Task: estimate the r²SCAN ΔSCF on r²SCAN+rVV10 geometries result for an O atom (bonded to C, and to Ge of the surface) of intact adsorbed HCOOH on bare Ge(100) slab with p(2×2) dimer buckling (adsorption density 0.78 nm⁻²) (remark: less sure, as electrons probably drifted into a level that the hole pulls down).
Answer: O 1s binding energy (referenced to the vacuum level of the adsorbate-free surface, calibrated to one measured line) 538.00 eV

Task: estimate the PBEsol ΔSCF on r²SCAN+rVV10 geometries result for a surface O atom (bonded to Al, and to Hf of the adsorbate; level with the adsorbate-free surface's top heavy atom) beside the adsorbed product of the step O-H* + HfCl4 → O-HfCl3* + HCl on AlN(10-10), with one OH on each top Al and one H on each top N (coverage 1.08 per nm²) (remark: its lab check passed, but had no case like this; the surface is metastable, as it has a lower form; the product may have lower forms).
Answer: O 1s binding energy (referenced to the vacuum level of the adsorbate-free surface, calibrated to one measured line) 535.50 eV

Task: estimate the r²SCAN ΔSCF on r²SCAN+rVV10 geometries result for an O atom (bonded to C and Hf) of intact adsorbed Hf(OMe)4 on hydroxylated monoclinic HfO2(-111), with 2.3 terminal OH and 2.3 bridging OH per nm² (coverage 0.76 per nm²) (remark: its lab check passed, but had no case like this; a bond of the surface opens).
Answer: O 1s binding energy (referenced to the vacuum level of the adsorbate-free surface, calibrated to one measured line) 536.58 eV, O 1s binding energy shift relative to the substrate peak 1.38 eV, initial-state component of the O 1s binding energy shift with respect to the substrate line 0.32 eV and O 1s XPS shift due to final-state effects, measured from the substrate's own peak 1.06 eV

Task: estimate the r²SCAN ΔSCF on HSE06 geometries result for the mean line of the regular O atoms inside the orthorhombic HfO2 in a stack of orthorhombic HfO2(100) on amorphous SiO2 (remark: one small model of the interface).
Answer: core-level O 1s binding energy (from the valence band maximum of orthorhombic HfO2, calibrated to one measured line) 528.09 eV